{"compound": "tetragonal AgInTe2", "space_group": "I-42d", "system": "antisite In on the Ag sublattice (InAg)", "method": "HSE", "remark": "further charges may be stable", "transition level above valence band (+2/0) [eV]": 0.89, "transition level below conduction band (+2/0) [eV]": 0.10}
{"compound": "orthorhombic O6Ta2Zn", "system": "(131) surface, top layer 2 O, then O, from the bulk band edges", "method": "r²SCAN", "ionization potential [eV]": 7.91}
{"compound": "rhombohedral Al7GaO12", "space_group": "R-3", "system": "substitutional Dy on the Ga site (DyGa)", "method": "r²SCAN with HSE06 band edges", "remark": "4f levels left out", "transition level above valence band (+1/0) [eV]": 1.17, "transition level below conduction band (+1/0) [eV]": 6.23, "transition level above valence band (0/-2) [eV]": 7.04, "transition level below conduction band (0/-2) [eV]": 0.36}
{"compound": "Sc0.067In0.933N", "space_group": "P6_3mc", "system": "randomly substituted solid solution", "method": "HSE", "calculated band gap with spin-orbit coupling [eV]": 1.03}
{"compound": "hexagonal CSi", "space_group": "P6_3mc", "system": "substitutional P on the C site (PC), at (0, 0, 0.3) on Wyckoff site 2a, growth optimized to form this defect", "method": "r²SCAN with HSE06 band edges", "remark": "further charges may be stable", "formation energy with Fermi level at valence band top (charge +1) [eV]": -0.07, "formation energy with Fermi level at valence band top (charge 0) [eV]": 2.73}
{"compound": "tetragonal GeP4SiZn2", "space_group": "I-4", "system": "substitutional Al on the Ge site (AlGe)", "method": "r²SCAN with HSE06 band edges", "transition level above valence band (0/-1) [eV]": 0.04, "transition level below conduction band (0/-1) [eV]": 1.85}
{"compound": "orthorhombic AlInN2", "space_group": "Pmc2_1", "system": "interstitial H (H_i), under the most favorable growth conditions for the defect", "method": "r²SCAN with HSE06 band edges", "formation energy with Fermi level at valence band top (charge +1) [eV]": -0.38, "formation energy with Fermi level at valence band top (charge 0) [eV]": 2.10, "formation energy with Fermi level at valence band top (charge -1) [eV]": 4.77}
{"compound": "monoclinic Al2Te5", "space_group": "C2/m", "method": "r²SCAN+rVV10 with HSE06 band edges", "p type limit above valence band [eV]": -0.26, "n type limit below conduction band [eV]": 0.36}